According to optB88-vdW//rev-vdW-DF2, the reaction ZrCpCl3(g) + Si2Cl6(g) + 7 H2(g) → ZrSi2(s) + 5/2 C2H4(g) + 9 HCl(g) (remark: this method missed its lab check, putting depositions too far uphill) has an electronic reaction energy of 8.43 eV, a reaction free energy with each gas at 1 bar (200 °C) of 6.60 eV, a reaction free energy with each gas at 1 bar (300 °C) of 6.15 eV and a reaction free energy with each gas at 1 bar (400 °C) of 5.73 eV.
At the HSE06 on r2SCAN geometries level, an In atom (bonded to 7 O; to 6 O without the defect; 3.46 Å from the defect) at an O vacancy (charge +2; the missing O was bonded to 1 In, 1 Ga and 1 Zn; nearest metals In at 2.2 Å, Ga at 2.5 Å, Zn at 2.7 Å, Zn at 2.7 Å and In at 3.5 Å) in amorphous phase of In-Ga-Zn-O with 3:2:1 cation stoichiometry (remark: such values missed their lab check, which had only other elements; a learned potential made the glass) shows a quadrupole coupling C_Q of ¹¹⁵In of 142 MHz.
According to r2SCAN ΔSCF, a vacant O site next to a P-on-Si substitution in ZrSiO4 (I41/amd) (charge -3, atom: Zr with 7 O at 2.18 to 2.51 Å and 1 P at 2.40 Å, 2.4 Å from the defect) (remark: such values missed their lab check, which had only other elements) has a core-level Zr 3d binding-energy shift (relative to the perfect crystal) of -2.75 eV, an initial-state part of the Zr 3d shift (relative to the perfect crystal) of -1.91 eV and a final-state (screening) part of the Zr 3d shift (relative to the perfect crystal) of -0.84 eV.
At the ωB97X-D3(BJ) level, the reactant complex of the gas-phase ligand exchange YCl3 + SiH3N(CH3)2 → Y(N(CH3)2)Cl2 + SiH3Cl (singlet) shows a Si-Cl distance (bond that the reaction forms) of 3.57 Å and a Si-Cl Mayer bond order (bond that the reaction forms) of 0.03.
According to r2SCAN+rVV10//rev-vdW-DF2, the surface reaction Al(CH3)2Cl_ads → Al(CH3)2_ads + Cl_ads on RuAl(110), Al/Ru termination (remark: the same calculation in rev-vdW-DF2 missed its lab check; it probably has a faster way to split; no saddle, as the path falls straight to the products; the slab's lower magnetic state isn't used; the top lies below the separated reactants or products) has an energy of the proposed path's top above the adsorbed reactant of -0.12 eV and an energy of the proposed path's top relative to the gas-phase reactant of -2.36 eV.
At the RPBE-D3//r2SCAN+rVV10 level, Pt(MeCp)Me3 adsorbed on GaN(0001), with NH2 on three in four of the top Ga atoms and NH3 on the rest (coverage 0.95 per nm², intact) (remark: not checked against measurements; the slab has an unscreened polarization field) shows an adsorption energy (negative if bound) of -0.61 eV.
At the r2SCAN + one-dimensional multiphonon theory with HSE06 coupling level, a Tc-on-Ti substitution in tetragonal TiSrO3 (net spin 2 μB at charge +1 and 3 μB at charge 0) (remark: the carrier changes its orbital on the way; depends on the cell's size; may include a distortion of the host itself; other routes probably dominate; such values missed their lab check badly, and real capture can be far faster) shows a direct multiphonon capture cross-section at 300 K (electron capture at charge +1) of 3.9e-16 cm².
According to PBEsol on HSE06 geometries, H at an interstitial site next to a P-on-Si substitution in hafnon (HfSiO4) (charge -1, spin 1/2, about C1 symmetry) (remark: this charge is never the stable one) has a net spin on all the H atoms of 0.08 electrons, a net spin on all the Hf atoms of 0.11 electrons, a net spin on all the O atoms of 0.39 electrons, a net spin on all the P atoms of 0.39 electrons and a net spin on all the Si atoms of 0.03 electrons.
At the DD-PBE0 on HSE06 geometries level, a vacant O site next to a Ti-on-Hf substitution in ferroelectric orthorhombic HfO2 (charge -2, spin 1, on the O site with 4 Hf at a mean 2.18 Å, about C1 symmetry, nucleus: Hf with 7 O at 2.05 to 2.23 Å, 3.5 Å from the atom with the most spin) (remark: hardly checked against measurements for such a metal; the electron may be partly the host's own; the isotropic part lacks core polarization) shows an isotropic ¹⁷⁷Hf hyperfine coupling a of 5.24 MHz and an axial ¹⁷⁷Hf hyperfine coupling b (A∥ = a + 2b) of -0.16 MHz.
According to GGA-PBEsol, interstitial He in zinc-blende GaP (F-43m) (in the lowest form on its migration path) (remark: not checked against measurements) has an isotropic principal value of the elastic dipole (positive if it expands the crystal) (charge 0) of 2.2 eV.
At the LAK on r2SCAN geometries level, an O atom (bonded to 2 Ga and 1 Zn; 3.34 Å from the defect) at an O vacancy with one H 3.9 Å away (charge +1; as H on metal; the missing O was bonded to 3 Ga; the metals nearest to the vacant site are Ga at 1.8 Å, Ga at 2.1 Å, Ga at 2.4 Å, Ga at 2.9 Å and Ga at 3.2 Å) in amorphous Ga-Zn-O with Ga:Zn = 5:1 (remark: such values missed their lab check; a learned potential made the glass) shows a quadrupole coupling C_Q of ¹⁷O of 5.62 MHz.
According to r2SCAN+rVV10, a 4-atom In cluster on β-Si3N4(10-10) with 4.5 NH2 and 4.5 NH per nm² (lowest flat-lying form) has a shortest In-In distance within the cluster of 2.81 Å, a shortest distance to a surface N atom of 2.33 Å, a net Bader charge on the cluster of 0.02 e, a net Hirshfeld spin moment on the cluster of 0.0 μB and an adhesion energy against the free cluster frozen in this shape (positive if bound) of 2.12 eV.
According to ωB97M-V/SMD//B3LYP-D4, the aqueous cleavage of the Sc-O bond of ScCl2(H2O)-OSc(OH)2(H2O) (a cluster model of Sc2O3) by HF2⁻ (3 further explicit waters, etchant at 1 mol/L, a path on which the metal first binds the new group) (remark: this method missed its lab check; the metal has fewer neighbors than in many solids, so may react far more easily than its film; the metal may hold too few waters; ωB97M-V's barriers on metals are below measured ones; forms with a further bridge, which can be much lower, were left out) has a Gibbs energy barrier at 25 °C (largest rise from the reactants or any minimum reached first) of 54.9 kJ/mol and a log10 of the Eyring rate per bond in s⁻¹ (25 °C, 1 mol/L of etchant) of 3.2.
At the r2SCAN-D4//ωB97X-D3(BJ) level, the gas-phase dissociative electron attachment e⁻ + SeMe(tBu) → SeMe⁻ + tBu (remark: not checked against measurements) shows a thermochemical threshold energy at 0 K of 0.55 eV.
According to HSE06 on r2SCAN geometries, an H atom (neighbours Zn at 1.63 Å (which has 3 O), Zn at 1.82 Å (3 O); nearest O at 2.77 and 2.79 Å) at an O vacancy holding one H (charge 0; as H on metal; the missing O was bonded to 1 In and 2 Zn; nearest metals Zn at 1.7 Å, Zn at 2.0 Å, In at 2.3 Å, Zn at 3.0 Å and Zn at 3.1 Å) in amorphous In-Ga-Zn oxide (In:Ga:Zn = 1:1:2) (remark: a learned potential made the glass; this form is never the stable one in HSE06) has a net s spin on the atom (in its PAW sphere) of 0.009 electrons.
At the optB88-vdW//rev-vdW-DF2 level, the reaction Mo((CH3)3CN)2Cl2* → Mo((CH3)3CN)Cl2* + (CH3)3CN* on Mo(110) precovered with 3.4 C2H5 per nm² (1.75 nm² cell) (remark: the same calculation in rev-vdW-DF2 missed its lab check on clean surfaces' barriers; it may split as it lands) shows an activation barrier from the adsorbed reactant of 0.79 eV.
According to RPBE//rev-vdW-DF2, SiFI* → SiF* + I* on Si-terminated HfSi(210) (b < c < a) (remark: not checked against measurements) has a reaction energy (each species adsorbed separately) of 0.06 eV.
At the GGA-PBEsol level, wurtzite GaN with Gd on 33.3% of the cation sites ((0001) film at +3% biaxial strain, one quasi-random Ga32Gd16N48 cell, uniform polarization reversal through the layered hexagonal structure) (remark: the same calculation in r2SCAN+rVV10 missed its lab check; real films switch at far lower fields) shows an intrinsic coercive field from the path's steepest slope (forward) of 21.3 MV/cm and an intrinsic coercive field from the path's steepest slope (backward) of 21.5 MV/cm.
According to HISS, B on Si's site with added H near the interface of SiO2 on Si(001) (0.6 Å into the Si from interface 1) (remark: one site in one model; not checked against measurements) has a binding energy (positive if bound) relative to a free H atom (charge +1 before and after) of 2.13 eV, a binding energy (positive if bound) relative to a free H atom (charge 0 before and after) of 3.29 eV, a binding energy (positive if bound) relative to a free H atom (charge -1 before and after) of 0.50 eV, a binding energy (positive if bound) relative to a free H atom (Fermi level at the VBM of Si) of 3.29 eV, a binding energy (positive if bound) relative to a free H atom (Fermi level at mid-gap of Si) of 3.29 eV and a binding energy (positive if bound) relative to a free H atom (Fermi level at the CBM of Si) of 2.86 eV.
According to RPBE//r2SCAN+rVV10, the etch step (*Ge)SiBr3 + Br(g) → *Ge• + SiBr4(g) (Br• breaking the last Si-Ge back bond, from the Si side) on Ge(111), with one H on each top Ge atom (1.25 nm² cell) (remark: r2SCAN+rVV10 missed its lab check on barriers; a barrierless path may exist; its electronic state is in doubt; semilocal DFT tends to lower or remove radicals' barriers) has a reverse barrier (from the adsorbed products) of 1.74 eV and an overall barrier (largest rise from any state to a later one, desorption included) of 0.24 eV.
According to HISS, K interstitial near the SiO2/Si3N4 interface (2.6 Å into the amorphous SiO2 from interface 2, bonded to 7 O at charge +1, Fermi level at the VBM of amorphous Si3N4, against bcc K) (remark: one site in one model; a hybrid's energy for a metal is a doubtful reference; not checked against measurements) has a formation energy (charge +1) of -4.25 eV.
At the r2SCAN-D4/SMD//B3LYP-D4 level, aqueous Si-N bond scission in Si(NHSiH3)(OH)2-NHSiH3 (a cluster representing silicon nitride) by HF in the presence of H3O⁺ (3 further explicit waters, etchant at 1 mol/L, its parts already together, associative path) (remark: this method missed its lab check; rough, as its top isn't a saddle; ωB97M-V's Si-N barriers are far below those from measured etch rates) shows a Gibbs energy barrier at 25 °C (largest rise from the reactants or any minimum reached first) of 28.6 kJ/mol and a log10 of the Eyring rate per bond in s⁻¹ (25 °C, 1 mol/L of preassociated etchant) of 7.8.
According to r²SCAN, an In atom (with a share of the trapped electrons; neighbours O at 2.10, 2.10 and 2.17 Å; nearest metal Ga at 2.50 Å; 4.76 Å from the defect) at interstitial H (charge -1; as a hydroxyl; nearest metals Ga at 2.3 Å, Ga at 2.4 Å, Ga at 2.6 Å, Ga at 3.0 Å and In at 3.3 Å) in amorphous In-Ga oxide (In:Ga = 1:2) (remark: not checked against measurements; a learned potential made the glass; metals trap two of the electrons, and in HSE06 such forms are almost never as stable as charge +1; without the cell's charged background, about 0.2 eV higher per unit of positive charge; with the core hole its sign may differ) has an initial-state In 1s binding-energy shift (relative to its element's mean in the defect-free film) of 0.26 eV and an initial-state In 1s binding-energy shift (relative to the same atom without the defect) of -0.29 eV.
According to r2SCAN with HSE06 band edges, a Se-on-O substitution in B-Nb2O5 (C2/c) (on the 8f site with 2 Nb neighbours at a mean 1.94 Å) (remark: a further charge may be stable) has a highest stable charge of 6 e and a lowest stable charge of 0.00 e.
According to r²SCAN, Cu substituting for Ni at the Si-terminated NiSi2(111)/N-terminated TiN(111) coincidence interface (substituting on the most open Ni site, one solute atom per 0.88 nm², matched at 7:12 surface cells, rotated by 10.9°, TiN strained by -2.8% and -2.8%) (remark: not checked against measurements; an idealized interface, with no sites tried inside the TiN) has a segregation energy from a substitutional site in bulk NiSi2 (negative if bound) of -0.95 eV.
According to r²SCAN, the Ti-O pair (Ti on Rh's site and interstitial O) in Rh (Fm-3m) (108-site supercell, 4.18 Å apart, sharing 1 host neighbour, O beside 4 Rh) has a shortest O-Rh distance of 1.91 Å.
At the ωB97M-V/C-PCM//B3LYP-D4 with no outer waters and a literature proton hydration energy level, the one-electron reduction of aqueous [TiF3(OH)(H2O)2] to [TiF3(OH)(H2O)2]⁻ (remark: the same calculation in ωB97M-V/SMD missed its lab check) shows a standard reduction potential vs SHE of -0.61 V.
According to r2SCAN+rVV10, a shorted capacitor of polar (Pca21) HfO2 (001) between Ti-ended TiN(111) electrodes (8 cation planes thick, rock-salt TiN strained to fit the film, abrupt single-domain model, polarization counted from cubic fluorite, with 1 O removed for each outermost cation at its top interface) (remark: not checked against measurements; electrons in the film probably pin an interface's barrier) has a difference between the polarities in the two interfaces' mean electron barrier (polarized up minus down) of -0.66 eV.
According to PBEsol at r2SCAN's lattice, H at an interstitial site next to a vacant Te site in cubic CdTe (charge +1, C2v symmetry, local vibrational mode: the 3rd highest of 3, a bend or wag of H across its bonds to Cd and Cd) has a harmonic wavenumber (64-site cell, one k-point) of 499 cm-1.
According to HSE06 on r2SCAN+rVV10 geometries, NaCl-type AlN with 12.5% Li and 25% Hf substitution on the cation sublattice (stress-free, one quasi-random Al30Hf12Li6N48 cell) (remark: this method missed its lab check) has a computed band gap (counting any defect levels) of 2.01 eV.
According to B3LYP-D4/C-PCM, the second intermediate in the aqueous oxidation of the Ge-Si bond of Ge(SiH3)2(OH)-SiH3 (a cluster model of SiGe) by H2O2 with HCl (3 further explicit waters, etchant at 1 mol/L, its parts already together, multistep oxidation; at this point: with the bond broken and nothing in its place) has a Ge-Si distance (bond to the leaving group) of 4.212 Å.
According to r2SCAN with HSE06 band edges, a Co-on-Zr substitution in TiZrPb2O6 (R3m) (remark: this method missed its lab check on levels) has a zero phonon line (electron capture at charge 0) of 2.93 eV, a relaxation energy (electron capture at charge 0) of 0.61 eV, a mean phonon energy (electron capture at charge 0) of 64 meV, a lower bound on the Huang Rhys factor (electron capture at charge 0) of 9.4, a classical barrier to nonradiative capture (electron capture at charge 0) of 2.23 eV and an emission width at 300 K (electron capture at charge 0) of 0.51 eV.